First-principles data

We ran LDA on the (110) surface of antifluorite Mg2Ge (Fm-3m) (6.7 Å film) (remark: doubtful: the k-points may have missed a band edge, or a crossing of bands) and found that its ionisation energy is 4.29 eV.

When the (001) face of KNO2 (potassium nitrite) (#14) (16.8 Å film) is calculated with LDA, the ionisation energy is 5.09 eV.